Simulation summary

amorphous Nb2O5, reaction Nb-O + H2 → Nb-H + H-O of one molecule with one Nb-O bond, at one 1.88 Å bond picked for a low transition state and for a low product, with the attacked Nb bonded to 5 O, and the leaving O to 2 Nb at an angle of 99° to the bond, at the transition state by r2SCAN+rVV10 (remark: a learned potential made the glass; reducing the cations instead may be far more favourable; the attacked bond doesn't fully break) → q_Bader(attacked Nb) 2.68 e, QTAIM charge of the leaving O atom -1.12 e, AIM charge on the attacking hydrogen atom from the reactant molecule -0.35 e, transferred-H Bader charge 0.40 e